Calculated properties

Q: What does DFT-r2SCAN give for the (100) facet of tetragonal YSc2InN4 (I-4m2, No. 119) (4.6 Å thick)?
A: The E_surf is 1.03 J/m².